| Formula | Space group | Case | Functional | Remark | Result | measured |
|---|---|---|---|---|---|---|
| tetragonal CaBeSi$_{2}$N$_{4}$ | #82 | - | r²SCAN | - | hole effective mass m$_{h}$* harmonically averaged over directions 4.035 m_e | - |
| monoclinic Ca$_{3}$Nb$_{2}$O$_{8}$ | #12 | - | HSE06+BSE | - | ground-state direct-exciton binding energy 1.216 eV; energy of the first bright exciton 4.927 eV; index of refraction n at a wavelength of 589 nm accounting for electron-hole attraction 1.969 | - |
| hexagonal AgYZn$_{4}$ | #191 | - | GGA-PBEsol | - | E$_{form}$ -0.27 eV per atom | - |
| tetragonal MnRe$_{3}$Ga$_{4}$Si$_{4}$ | #107 | uniaxially strained by +3% along [110] | HSE | - | computed energy band gap 0.70 eV | - |
| tetragonal ordered In$_{0.5}$Al$_{0.5}$N | #122 | ε = -1.5% along [001], all other strain components zero | AM05 | - | computed smallest valence-to-conduction band gap at the same k-point 1.462 eV | In0.5Al0.5N (alloy, wurtzite, P63mc): optical gap 2.56 eV (film, sputtered on sapphire, degenerate n-type 10^20-10^21 cm-3, Burstein-Moss shifted) |
| cubic Rh$_{2}$ZnAl | #225 | ε = +2% along [001], all other strain components zero | MACE-MPA-0 (machine-learned potential) | without LO-TO splitting | highest phonon wavenumber at q = 0 (without LO–TO splitting) 269 1/cm | - |
| cinnabar-type HgSe | P3221 | - | LDA | - | E$_{form}$ -0.18 eV per atom | HgSe (F-43m): formation enthalpy -43.3 kJ/mol |
| monoclinic aluminium niobate (AlNbO$_{4}$) | #13 | (100) in-plane biaxial strain of +2%, no out-of-plane cell relaxation | GGA-PBEsol | - | total energy per atom referenced to zero strain 11.50 meV per atom; mean biaxial stress (tension positive) 8.867 GPa | - |
| cubic HfTi$_{3}$CN$_{3}$ | #221 | - | HSE | without LO-TO splitting | highest phonon wavenumber at q = 0 (without LO–TO splitting) 622 1/cm | - |
| CsLiGeF6 | P312 | +3% biaxial strain in the (0001) plane | GGA-PBEsol | - | V/N 17.5 Å3/atom | - |
| tetragonal silver gallium telluride (AgGaTe$_{2}$) | #122 | ε = -2.25% along [110], all other strain components zero | HSE | - | computed energy band gap 1.28 eV | unstrained AgGaTe2 (chalcopyrite, I-42d): band gap 1.32 eV (direct) |
| rhombohedral YCd$_{2}$PO$_{6}$ | #148 | - | GGA-PBEsol | without LO-TO splitting | highest phonon wavenumber at q = 0 (without LO–TO splitting) 785 1/cm | - |